DFT results

Formula & Case & Functional & Remark & Result \\
\hline
OH-terminated amorphous SiO₂ (4.1 OH nm⁻²) & reaction O-H* + Ru(EtCp)2 → O-Ru(EtCp)* + EtCpH (Ru(EtCp)2 = bis(ethylcyclopentadienyl)ruthenium) at a full inhibitor layer of butyltrihydroxysilane (bound by Si(nBu)(OH)3 + H* → SiC4H11O2* + H2O; 2.8 per nm²), less one molecule per cell,, 1.45 nm² surface unit cell & r2SCAN+rVV10 & not checked against measurements; one patch of a glass that a learned potential made; the separated products may be too high; the slab has a lower form & E(separated products) − E(separated reactants) 1.40 eV \\
dissociation step *IrH(CO)₂ → *IrH(CO) + *CO on the (111) facet of Ir & - & optB88-vdW//rev-vdW-DF2 & this method puts whole depositions too far uphill & reaction energy E_rxn, non-interacting separate adsorbates -0.14 eV \\
a-SiC:H with 42 at.% H (modeled as Si₄₀C₄₄H₆₀) & reaction Si-Si + H2O → Si-OH + H-Si of one molecule with one Si-Si bond, on average for 3 bonds taken as representative & r2SCAN+rVV10 & this method missed its lab check on reaction energies; the glass is a bond-switching model; many such bonds gave no path & energy of reaction from the separated gas molecule and glass, negative when energetically favored 0.05 eV \\
*CH₃OH → *CH₃O + *H on theta-CuAl₂(001) (Al-terminated) & - & rev-vdW-DF2 & not checked against measurements & reaction energy E_rxn, non-interacting separate adsorbates -0.92 eV \\
elementary step SiCl₂I₂* → SiClI₂* + Cl* over the silicon-terminated (021) facet of C49-phase TiSi₂ (axis convention a < c < b) & - & r2SCAN+rVV10//rev-vdW-DF2 & not checked against measurements; the surface itself rearranges; an adsorbate has partly split & reaction energy E_rxn, non-interacting separate adsorbates -1.60 eV \\
clean (100) surface of TiN & reaction [C2H6N]* + Ru(dmbd)(CO)3 → [C2H6N]Ru(dmbd)(CO)2* + CO (Ru(dmbd)(CO)3 = tricarbonyl(2,3-dimethylbutadiene)ruthenium) at a full inhibitor layer of bis(dimethylamino)dimethylsilane (bound by SiMe2(NMe2)2 → SiC4H12N* + C2H6N*; 1.1 per nm²), 1.78 nm² surface unit cell & rev-vdW-DF2//r2SCAN+rVV10 & not checked against measurements & E(separated products) − E(separated reactants) 0.88 eV \\
loss of a single Cl ligand (Al(acac)Cl₂* → Al(acac)Cl* + Cl*) on IrAl(110) with mixed Al/Ir termination & acac: acetylacetonate & r2SCAN+rVV10//rev-vdW-DF2 & this method puts whole depositions too far uphill & reaction energy E_rxn, non-interacting separate adsorbates -0.26 eV \\
surface reaction Mo(CO)₃(ad) → Mo(CO)₂(ad) + CO(ad) on Si-terminated MoSi₂(10-11) (hexagonal phase) & - & rev-vdW-DF2 & this method puts whole depositions too far uphill; the surface itself rearranges & reaction energy E_rxn, non-interacting separate adsorbates 0.47 eV \\
elementary step *CH + *O → *C + *OH over Pt(111) & - & RPBE//rev-vdW-DF2 & not checked against measurements & reaction energy E_rxn, non-interacting separate adsorbates 0.51 eV \\
the reaction SiH3N(CH3)2* → N(CH3)2* + SiH3* on W(110) & - & RPBE//rev-vdW-DF2 & not checked against measurements & reaction energy E_rxn, non-interacting separate adsorbates -0.14 eV \\
Rh(CH₃)(CO)₂ + H → Rh(CO)₂ + CH₄ reaction with all species adsorbed on Rh(111) & - & r2SCAN+rVV10//rev-vdW-DF2 & this method puts whole depositions too far uphill; the slab's lower magnetic state isn't used & reaction energy E_rxn, non-interacting separate adsorbates 0.03 eV \\
bare copper(111) & reaction Ru(tmm)(CO)3 → Ru(tmm)(CO)2* + CO* (Ru(tmm)(CO)3 = tricarbonyl(trimethylenemethane)ruthenium) at a full inhibitor layer of pivalic acid (bound by tBuCOOH → C5H9O2* + ½ H2; 3.4 per nm²), less one molecule per cell,, 1.48 nm² surface unit cell & rev-vdW-DF2//r2SCAN+rVV10 & not checked against measurements; the inhibitors move aside, over an unknown barrier & E(adsorbed products) − E(separated reactants) -0.56 eV \\
CHNH₂(ads) → NH₂(ads) + CH(ads) on RhSi(011) with Si termination, MnP structure type, axes b < a < c & - & r2SCAN+rVV10//rev-vdW-DF2 & not checked against measurements & reaction energy E_rxn, non-interacting separate adsorbates -0.20 eV \\
H atom transfer from adsorbed CH₃CH(CH₂)CH₃ to the Al-terminated RuAl(100) surface, leaving CH₃C(CH₂)CH₃* & - & RPBE//rev-vdW-DF2 & not checked against measurements & reaction energy E_rxn, non-interacting separate adsorbates 0.59 eV \\
the reaction HCl* → Cl* + H* on Mo(321) & - & r2SCAN+rVV10//rev-vdW-DF2 & not checked against measurements & reaction energy E_rxn, non-interacting separate adsorbates -3.00 eV \\
clean Si(001)-(2×1) with rebonded SB steps & reaction AsH2C(CH3)3(g) → AsHC(CH3)3* + H* (dissociative adsorption) at the two atoms of the upper terrace's last dimer (bare Si and bare Si), surface cell area 4.73 nm² & RPBE//r2SCAN+rVV10 & not checked against measurements; a bare dimer is flat rather than buckled in some state; a structure isn't fully relaxed; the steps were kept buckled, though a level form with spins is lower in some methods & E(product) − E(separated reactants) -1.51 eV \\